| compound | symmetry | system | functional | remark | result | experiment |
|---|---|---|---|---|---|---|
| Sb2Te3 | #62 | isolated sheet, thickness of 2 layers | r2SCAN+D3(BJ) | - | electron affinity 4.04 eV | - |
| ordered ZnS0.2Se0.4Te0.4 | #44 | - | r2SCAN meta-GGA | - | lattice constant a 4.108 Å; lattice constant b 4.109 Å; lattice constant c 28.77 Å | - |
| Al3AsP2 | #156 | neutral Al on the P site (site 2 of 2), -1.2% biaxial strain in the (0001) plane (cubic {111}), 24-atom supercell, referenced to the pure elements | DFT (PBEsol) | doubtful | formation energy 3.89 eV | - |
| S5Se | #5 | - | HSE06@PBE | - | calculated band gap 2.39 eV | - |
| Hf3O8Si | #65 | - | DFT (PBE) | doubtful: it includes the strain energy of another functional's geometry | formation energy -3.21 eV/atom | - |
| (010)-oriented BeS2SeZn2 surface | #44 | thickness t = 5.6 Å | PBE0@PBE | - | electron affinity 2.78 eV | - |
| (11-20)-oriented MoP surface | #187 | thickness t = 6.4 Å | DFT (PBEsol) | - | surface energy 2.65 J/m2 | - |
| InGaN2 | C2/m | - | DFT (PBE) | - | bulk modulus 177 GPa | - |
| C3GeSi4 | #215 | - | DFT (PBE) | doubtful: it includes the strain energy of another functional's geometry | energy of mixing from SiGe and SiC in the F-43m structure 423.6 meV/atom | - |
| Sb2SeTe2 | #160 | neutral Te-site vacancy (3-fold site), supercell of 35 atoms | HSE06@PBE | - | calculated gap between filled and empty levels 0.155 eV | - |
| B2 AlCo | #221 | neutral Al-site vacancy, 32-atom supercell, Al-rich conditions | DFT (PBE) | doubtful: it includes the strain energy of another functional's geometry | formation energy 3.01 eV | - |
| (0001)-oriented rhombohedral In2O3 surface | - | thickness t = 12.3 Å | r2SCAN meta-GGA | - | calculated smallest direct gap 1.804 eV | bulk In2O3 (Ia-3): band gap = 2.6 eV |
| GaLiSe2 | - | slab cut parallel to the (11-20) plane, thickness t ≈ 8 Å (ordered-cell indices) | HSE06 hybrid DFT | - | calculated smallest direct gap 2.282 eV | - |
| (010)-oriented BaBrSb surface | #43 | thickness t = 12.8 Å | DFT (PBEsol) | - | mean distance to the nearest neighbour 2.991 Å; distance between the film's outermost nuclei 10.00 Å; shortest distance between two atoms 2.738 Å | - |
| (110)-oriented GeTe4Zr surface | #36 | thickness t = 7.7 Å | r2SCAN meta-GGA | - | electron affinity 4.38 eV | - |
| (11-20)-oriented As2Ga3N surface | #156 | thickness t = 3.7 Å | DFT (PBE) | - | ionization energy 5.35 eV | - |